Calculated properties

adsorbate-free amorphous HfO2, reaction HfCl4 → HfCl3* + Cl* at a full inhibitor layer of (dimethylamino)trimethylsilane (bound by SiMe3(NMe2) → SiC3H9* + C2H6N*; 0.8 per nm²), 10 Pa gas pressure, 1.19 nm² cell by transition-state theory on r2SCAN+rVV10 (remark: not checked against measurements; from a constrained structure, not a true saddle; one patch of a glass that a learned potential made; with estimated vibrations) → log10 of the pre-exponential factor for the reaction from the adsorbed state in s⁻¹ at 250 °C 12.9, log10(k/s⁻¹) from the adsorbed state at 250 °C 12.1
methylated amorphous SiO2 (a model of SiOCH), with 2.8 Si-CH3 and 1.4 OH per nm², reaction Hhfac → hfac* + H* (by O-H scission, opening one of the surface's Si-O bonds; Hhfac = hexafluoroacetylacetone (enol)), 1.45 nm² cell, gas at 10 Pa by transition-state theory on r2SCAN+rVV10 (remark: this method missed its lab check on sticking probabilities; one patch of a glass that a learned potential made; the slab may have a lower form; with estimated vibrations) → log10 of the pre-exponential factor for the reaction from the adsorbed state in s⁻¹ at 250 °C 12.6, log10(k/s⁻¹) from the adsorbed state at 250 °C -3.8